DFT results

Crystal	Symmetry	Case	Functional	Remark	Result
α-GaPO4	P3121	-	r2SCAN meta-GGA	doubtful	directionally averaged hole effective mass (harmonic mean) 8.048 m0
K₂Y₂SO₃	Pm	-	DFT (PBEsol)	-	directionally averaged hole effective mass (harmonic mean) 0.702 m0; Hill-averaged shear modulus G_H 35.75 GPa; polycrystalline Young's modulus (Hill) 90.39 GPa; highest Γ-point phonon frequency of the simulation cell 457.6 cm⁻¹; E_mix (ref. KYS₂ and KYO₂, both R3̄m) 75.06 meV/atom; ν_VRH 0.264
Li₂ZnGeO₄	C2/m	-	DFT (PBEsol)	-	directionally averaged hole effective mass (harmonic mean) 1.408 m0; Hill-averaged shear modulus G_H 57.65 GPa; polycrystalline Young's modulus (Hill) 149.1 GPa
WSSe	R3m	nanosheet, N = 2 layers	DFT-LDA	-	directionally averaged hole effective mass (harmonic mean) 1.132 m0
Y₂TaNbO₈	P1	-	r2SCAN+D3(BJ)-ATM	-	directionally averaged hole effective mass (harmonic mean) 1.797 m0; highest Γ-point phonon frequency of the simulation cell 785.0 cm⁻¹; E_mix (ref. YNbO₄ and YTaO₄, both P21) 0.574 meV/atom
BaSrCaMoO₆	F4̄3m	-	DFT (PBE)	doubtful	directionally averaged hole effective mass (harmonic mean) 1.712 m0
ZrNCl	R3̄m	-	optB88-vdW	-	directionally averaged hole effective mass (harmonic mean) 0.918 m0
GaAlSbAs	Cm	-	PW91	-	directionally averaged hole effective mass (harmonic mean) 0.087 m0
α-PtO₂	P3̄m1	-	PBE+D3(BJ)	-	directionally averaged hole effective mass (harmonic mean) 2.704 m0
Ca₈BiSb₃O₂	Amm2	-	r2SCAN meta-GGA	-	directionally averaged hole effective mass (harmonic mean) 0.282 m0; E_mix (ref. Ca₄Sb₂O and Ca₄Bi₂O, both I4/mmm) 0.373 meV/atom
Zn₃Tl₃AlGa₂O₁₂	Cm	-	WC	doubtful	directionally averaged hole effective mass (harmonic mean) 2.285 m0
Li₂NbVF₆	R3	-	DFT (PBEsol)	doubtful	directionally averaged hole effective mass (harmonic mean) 2.766 m0
HfS₃	P2₁/m	nanosheet, 1-layer	GLLB-SC	-	directionally averaged hole effective mass (harmonic mean) 0.521 m0
Mg₄SnGeSi₂N₈	P1	-	RPBE+D3	-	directionally averaged hole effective mass (harmonic mean) 1.998 m0
SnBiSbTe₄	R3m	-	DFT-LDA	doubtful: the gap is so narrow that the bands may be inverted	directionally averaged hole effective mass (harmonic mean) 0.063 m0
Lu₆AlGaO₁₂	R3̄	-	DFT-LDA	-	directionally averaged hole effective mass (harmonic mean) 1.913 m0
Al4PAs3	Pmm2	-	DFT (PBEsol)	doubtful	directionally averaged hole effective mass (harmonic mean) 0.257 m0
GeBiSbTe4	R3m	-	optB86b-vdW	-	directionally averaged hole effective mass (harmonic mean) 0.132 m0
Bi₂Sb₂SeSTe₄	Cm	nanosheet, 1-layer	optB88-vdW	-	directionally averaged hole effective mass (harmonic mean) 0.472 m0
YLuSiGeO₇	P1	-	r2SCAN meta-GGA	doubtful	directionally averaged hole effective mass (harmonic mean) 2.689 m0
GaIn₂B₅N₈	Pm	-	DFT (PBEsol)	doubtful	directionally averaged hole effective mass (harmonic mean) 1.002 m0
H2CdO2	P-3m1	sheet, 3 layers	r2SCAN+D3(BJ)	doubtful	directionally averaged hole effective mass (harmonic mean) 1.086 m0
YScAl₃N₅	Cm	-	DFT (PBEsol)	-	directionally averaged hole effective mass (harmonic mean) 0.503 m0; E_mix (ref. YSc₄N₅ and YAl₄N₅, both C2/m) 46.16 meV/atom
orthorhombic Sb₂Se₃	Pnma	-	rev-vdW-DF2	-	directionally averaged hole effective mass (harmonic mean) 0.438 m0